First-principles data

According to r2SCAN, LaFeC (space group P4_2/mmc) has a D_calc of 6.20 g cm⁻³, a formation energy with respect to competing phases of 92 meV/atom, a cohesive energy of the solid of 5.51 eV/atom and a D(EF) of 0.15 per eV per atom.

At the PBEsol level, YOs2Ge2 (space group I4/mmm) shows a D_calc of 11.71 g cm⁻³, a formation energy with respect to competing phases of 67 meV/atom and a D(EF) of 0.61 per eV per atom.

At the r²SCAN+U level, Zn2W3O8 (space group R-3m) shows a D_calc of 9.17 g cm⁻³ and a formation energy with respect to competing phases of 73 meV/atom.

At the r2SCAN level, Sn4Sb (space group I41/a) shows a D_calc of 5.29 g cm⁻³, a formation energy with respect to competing phases of 122 meV/atom, a cohesive energy of the solid of 3.00 eV/atom and a D(EF) of 0.50 per eV per atom.